Computed values

hexagonal TaNb2N3 (space group P-62m) by DFT-r2SCAN -> near-Fermi-level density of states (DOS, window half-width ≈ 0.4 eV) 0.076 states/eV per atom
orthorhombic ordered TiSi0.5Ge0.5 (space group Pmma), substitutional antimony impurity at the silicon site (SbSi), 25% Sb substitution by rev-vdW-DF2 -> near-Fermi-level density of states (DOS, window half-width ≈ 0.4 eV) 0.674 states/eV per atom
hexagonal TbYGa4 (space group P6/mmm), neutral yttrium on the terbium site (YTb), 24 atoms per supercell by DFT-PBEsol (remark: doubtful) -> near-Fermi-level density of states (DOS, window half-width ≈ 0.4 eV) 1.077 states/eV per atom, degree of spin polarisation around EF -58.47 %
Mo3NbS8 (space group P-6m2) by optB88-vdW -> near-Fermi-level density of states (DOS, window half-width ≈ 0.4 eV) 0.188 states/eV per atom
SrHfBi2Sb4 (space group P4/mmm) by DFT (LDA) -> near-Fermi-level density of states (DOS, window half-width ≈ 0.4 eV) 0.600 states/eV per atom
trigonal Si2CGe (space group P3m1), substitutional phosphorus impurity at the carbon site (PC) (site 1 of 2), 1 out of 8 by RPBE -> near-Fermi-level density of states (DOS, window half-width ≈ 0.4 eV) 0.175 states/eV per atom
tetragonal Ca2Cu6P5 (space group I4/mmm) by PBEsol+D3(BJ) -> near-Fermi-level density of states (DOS, window half-width ≈ 0.4 eV) 0.208 states/eV per atom
trigonal TiMoN2 (space group P-3m1), substitutional boron impurity at the nitrogen site (BN), 1 out of 18 by DFT-PBEsol -> near-Fermi-level density of states (DOS, window half-width ≈ 0.4 eV) 0.433 states/eV per atom
A15 Nb3Ga, substitutional indium impurity at the gallium site (InGa), 1 out of 8 by DFT-r2SCAN -> near-Fermi-level density of states (DOS, window half-width ≈ 0.4 eV) 1.140 states/eV per atom
rhombohedral AgLi5AlSn (space group R3m), substitutional lead impurity at the silver site (PbAg), 1 out of 4 by DFT-PBE -> near-Fermi-level density of states (DOS, window half-width ≈ 0.4 eV) 0.311 states/eV per atom
orthorhombic nickel aluminate (NiAl2O4) (space group Fddd), neutral nickel on the aluminum site (NiAl), 28 atoms per supercell by DFT-PBEsol (remark: doubtful) -> near-Fermi-level density of states (DOS, window half-width ≈ 0.4 eV) 0.411 states/eV per atom, degree of spin polarisation around EF -99.20 %, net magnetic moment of the simulation cell (spin only) 7 μB, largest single-site spin moment (m_max) 1.485 μB
tetragonal IrPtO4 (space group P-42_1m) by DFT-PBE -> near-Fermi-level density of states (DOS, window half-width ≈ 0.4 eV) 0.545 states/eV per atom
NbSiC2 (space group R3m), P substituting for C (next to 3 Nb and 1 Si), 1 in 14 by DFT-PBE -> near-Fermi-level density of states (DOS, window half-width ≈ 0.4 eV) 0.414 states/eV per atom
L12 trinickel silicide by DFT-PBE (remark: doubtful) -> near-Fermi-level density of states (DOS, window half-width ≈ 0.4 eV) 0.535 states/eV per atom
monoclinic PbSiSn2 (space group Cm) by DFT-PBEsol -> near-Fermi-level density of states (DOS, window half-width ≈ 0.4 eV) 0.139 states/eV per atom, alloy formation enthalpy from the Cm parent compounds SiSn and PbSn 53.86 meV/atom
B2 PdAl, neutral nitrogen in an interstitial position (N_i), 32 atoms per supercell by DFT-PBE -> near-Fermi-level density of states (DOS, window half-width ≈ 0.4 eV) 0.329 states/eV per atom